DFT results

compound & theory & remark & result \\
\hline
Re-for-Se substitution in a freestanding 2H-phase WSe$_{2}$ monolayer & rev-vdW-DF2 & not checked against measurements & formation energy when neutral (from hcp Re and solid Se) 5.92 eV \\
substitutional defect (CN)_S in an unsupported 2H-MoS$_{2}$ monolayer & r2SCAN+rVV10 & a lower bound, as the guest's own compounds aren't counted; not checked against measurements & E$_{form}$ (neutral), Mo-rich, C from graphite and N from N$_{2}$(g) 2.26 eV; E$_{form}$ (neutral), S-rich, C from graphite and N from N$_{2}$(g) 3.65 eV \\
Y-for-W substitution in a freestanding 2H-phase WS$_{2}$ monolayer & rev-vdW-DF2 & not checked against measurements & neutral defect formation energy referenced to hcp Y and bcc W 0.85 eV \\